First-principles data

compound  symmetry  case  method  remark  result
TlZnCsCl4  I4mm  -  PET-MAD-S 1.6 (machine-learned potential)  -  formation energy -1.6 eV per atom
ZnLi2GeTe4  I-42m  -  revPBE0  -  computed smallest direct gap 2.003 eV
Pt3Te2  R32  -  HSE06  -  lowest optical phonon at the zone centre (negative if imaginary) 100.2 cm⁻¹
W2Nb2Si7Ge  I4mm  -  PET-MAD-S 1.6 (machine-learned potential)  -  volume 14 Å³ per atom
Ga2ScN3  Imm2  -  PBEsol  -  lowest optical phonon at the zone centre (negative if imaginary) 162.3 cm⁻¹; mean electronic relative permittivity 6.388; mean lattice thermal conductivity at 300 K 59.33 W/(m K); mean lattice thermal conductivity at 300 K with a single isotope of each element 62.39 W/(m K); long-wavelength refractive index (mean over directions) 2.527
LaYNb2O8  I-4  -  HSE06  -  computed band gap 5.7 eV
GePTe3  R-3  -  vdW-DF3-opt2  -  computed band gap 0.0 eV
CuBa2O2F  R-3m  -  HSE06  -  computed smallest direct gap 3.989 eV; shear modulus (Hill average) 14.02 GPa; Young's modulus (Hill average) 38.33 GPa; elastic constant C11 77.68 GPa; elastic constant C12 49.93 GPa; elastic constant C13 34.51 GPa
MgBeGe2P4  I-4  -3.6% biaxial strain in the (001) plane  PBEsol  -  lowest optical phonon at the zone centre (negative if imaginary) 99.94 cm⁻¹
Pt3Mn  Pm-3m  lattice parameters set to MnFe3 values  HSE06  -  lowest optical phonon at the zone centre (negative if imaginary) 152.5 cm⁻¹
Ta2Ca4O9  P6_3/m  -  r2SCAN+D3(BJ)-ATM  without LO-TO splitting  highest zone-center phonon 827 cm⁻¹
PbSi3CGe3  R3m  -  r²SCAN  -  lowest optical phonon at the zone centre (negative if imaginary) 51.91 cm⁻¹
Ca2AlN4  I4/mmm  -  r²SCAN  -  density of states within about 0.2 eV of the Fermi level 0.818 states/eV per atom
LiZnPO4 (lithium zinc phosphate)  I-4  -  r²SCAN  -  computed band gap 4.9 eV
HfZrP2S2  Imm2  on the lattice of HfZrAs2S2  PBEsol  -  computed band gap 0.0 eV
CBiO3  R-3m  -  LDA  -  volume 13 Å³ per atom
2H delafossite CuYO2  -  -0.5% isotropic strain within the (0001) plane  MACE-MPA-0 (machine-learned potential)  -  energy relative to the unstrained cell 0.451 meV/atom; mean in-plane stress, positive in tension -0.912 GPa
Pt2YLa  Amm2  -  HSE06  without LO-TO splitting  highest zone-center phonon 152 cm⁻¹
CoNi2  I4/mmm  +1% biaxial strain in the (001) plane  LDA  -  density of states within about 0.2 eV of the Fermi level 1.052 states/eV per atom; mean Fermi velocity 3.232 10⁵ m/s; spin polarisation near the Fermi level -69.79 %; largest spin moment on one atom 1.778 μB
KMgN3O6  R3  -  PBEsol  -  computed band gap 2.6 eV
TiAuIn  F-43m  +3% biaxial strain in the (001) plane  r²SCAN  -  computed smallest direct gap 0.681 eV
SnSrK2S4  I-42m  -3% isotropic strain within the (001) plane  r2SCAN+D3(BJ)  -  energy relative to the unstrained cell 9.322 meV/atom; mean in-plane stress, positive in tension -2.027 GPa
ScRbTe2  R-3m  uniaxial [1-100] strain of -1%  LDA  -  computed smallest direct gap 1.079 eV
InAlAsBi  P-4m2  -  PET-MAD-S 1.6 (machine-learned potential)  -  lowest optical phonon at the zone centre (negative if imaginary) 35.54 cm⁻¹; mean lattice thermal conductivity at 300 K 7.125 W/(m K); lattice thermal conductivity across the c axis at 300 K 8.498 W/(m K); lattice thermal conductivity along the c axis at 300 K 4.379 W/(m K); mean lattice thermal conductivity at 300 K with a single isotope of each element 7.129 W/(m K)